rev-vdW-DF2 gives Sn2OS (P-4m2) (on the lattice of Pb2OS) a nearest-neighbor distance averaged over all atoms of 2.595 Å and a mean distance d_avg of the 4 nearest atoms from the Sn site of 2.595 Å.